Calculated properties

compound; symmetry; system; functional; electron affinity [eV]
CdHgS2; Pmn21; (100) surface, 4.2 Å film; HSE06@PBE; 3.7